We ran r2SCAN with HSE06 band edges on Fe<sub>Ca</sub> in K2NiF4-type Ca<sub>2</sub>SiO<sub>4</sub> and found that its (1-/2-) double acceptor level above the valence band is 5.73 eV and its (1-/2-) double acceptor level below the conduction band is 0.40 eV.
When Ga<sub>i</sub> in YGaS<sub>3</sub> (Ama2) is calculated with r2SCAN+rVV10 with HSE06 band edges (remark: further charges may be stable), the (3+/1+) transition level above the valence band is 0.79 eV and the (3+/1+) transition level below the conduction band is 2.06 eV.
When F<sub>i</sub> in BaSb<sub>2</sub>F<sub>12</sub> (P-1) is calculated with r2SCAN+rVV10 with HSE06 band edges, the (1+/0) donor level above the valence band is 1.91 eV, the donor ionization energy (1+/0) is 5.48 eV, the acceptor ionization energy (0/1-) is 3.00 eV and the (0/1-) acceptor level below the conduction band is 4.38 eV.
When S<sub>O</sub> in CrVO4-type InPO<sub>4</sub> (on the 8g position, fractional coordinates 0.24, 0.47, 0.25) is calculated with DD-RSH-CAM, the (1+/0) donor level above the valence band is 1.89 eV and the donor ionization energy (1+/0) is 4.73 eV.
We ran HSE06 hybrid DFT on interstitial C in 21R-SiC (R3m) and found that its (2+/1+) double donor level above the valence band is 0.73 eV, its (2+/1+) double donor level below the conduction band is 2.01 eV, its (1+/0) donor level above the valence band is 1.57 eV and its donor ionization energy (1+/0) is 1.16 eV.
We ran HSE06 hybrid DFT on C on Si's site next to Ge on Si's site in β-Si3N4 (P63/m) and found that its (1+/0) donor level above the valence band is 0.55 eV, its donor ionization energy (1+/0) is 5.22 eV, its acceptor ionization energy (0/1-) is 4.13 eV, its (0/1-) acceptor level below the conduction band is 1.64 eV, its (1-/2-) double acceptor level above the valence band is 4.18 eV and its (1-/2-) double acceptor level below the conduction band is 1.60 eV.
We ran HSE06 hybrid DFT on F on O's site in Hf2ON2 (I4/mmm) and found that its (1+/0) donor level above the valence band is 2.99 eV and its donor ionization energy (1+/0) is 0.04 eV.
We ran HSE06 hybrid DFT on C<sub>N</sub> in Sr<sub>2</sub>BN<sub>2</sub>F (Pnma) (Wyckoff site 4c, atomic coordinates 0.15, 0.25, 0.93) and found that its (1+/0) donor level above the valence band is 0.50 eV, its donor ionization energy (1+/0) is 3.24 eV, its acceptor ionization energy (0/1-) is 1.60 eV and its (0/1-) acceptor level below the conduction band is 2.14 eV.